Within r2SCAN, ScNbSi (P4/nmm) is found to have a density of states within about 0.2 eV of the Fermi energy of 0.927 states/eV per atom.

Within HSE06, the (010) surface of HfW3C4 (C2/m) (4.7 Å film) is found to have a density of states within about 0.2 eV of the Fermi energy of 0.479 states/eV per atom.

Within HSEsol, a (112̄0) slab of Ti₂TaMo₃ (P3m1) (9.1 Å film) is found to have a density of states within about 0.2 eV of the Fermi energy of 0.800 states/eV per atom.

The (100) surface of Ni4Cu3Zn (I4/mmm) (9.9 Å film) was studied in HISS (remark: doubtful), where its density of states within about 0.2 eV of the Fermi energy equals 0.247 states/eV per atom.

Within PBEsol, a film, in (110) orientation, of TiV₂Mo (about 9 Å thick, with Zr for the outermost Ti) is found to have a density of states within about 0.2 eV of the Fermi energy of 1.503 states/eV per atom.

Within r2SCAN+D3(BJ), Sr₂Ga₃ (Cmcm) is found to have a density of states within about 0.2 eV of the Fermi energy of 0.500 states/eV per atom.

A (101̄0) slab of BaIrGa₂ (R3̄m) (12.3 Å film) was studied in PBEsol, where its density of states within about 0.2 eV of the Fermi energy equals 0.608 states/eV per atom.

Within LDA, a (101) slab of MgZr₂Ir₃ (P4/mmm) (12.4 Å film) is found to have a density of states within about 0.2 eV of the Fermi energy of 0.512 states/eV per atom.